| Compound | Space group | Case | Method | Remark | Surface energy per unit area [J m-2] |
|---|---|---|---|---|---|
| Pb2SSe | R-3m | (11-20) surface, 6.4 Å film | GGA-PBE | doubtful: it includes the strain energy of another functional's geometry | 0.5 |